Computed values

## strained Si0.5Ge0.5(001)-(2×1):H, lattice-matched in plane to Si (−2.0%), with the reaction site excluded from the H coverage, reaction Si2H6(g) → SiH3* + SiH3* (dissociative adsorption) at the two atoms of one dimer (bare Ge and bare Ge), cell cross-section 2.36 nm² parallel to the surface
transition-state theory on rev-vdW-DF2//r2SCAN+rVV10 results
remark: r2SCAN+rVV10 missed its lab check on barriers; one random arrangement of the alloy
base-10 logarithm of the rate constant (s⁻¹) at 800 °C, with the adsorbed state as the initial state: 9.4
base-10 logarithm of the rate constant (s⁻¹) at 1000 °C, with the adsorbed state as the initial state: 9.7

## OH-covered a-HfO2 with 6.7 OH nm⁻², reaction O-H* + AlEt3 → O-AlEt2* + C2H6 (first ligand exchange), cell cross-section 1.19 nm² parallel to the surface
transition-state theory on HSE06-D3(BJ)//r2SCAN+rVV10 results
remark: r2SCAN+rVV10 missed its lab check on barriers; one patch of a glass that a learned potential made
base-10 logarithm of the rate constant (s⁻¹) at 100 °C, with the adsorbed state as the initial state: 5.6
base-10 logarithm of the rate constant (s⁻¹) at 200 °C, with the adsorbed state as the initial state: 7.0
base-10 logarithm of the rate constant (s⁻¹) at 300 °C, with the adsorbed state as the initial state: 7.8
base-10 logarithm of the rate constant (s⁻¹) at 400 °C, with the adsorbed state as the initial state: 8.4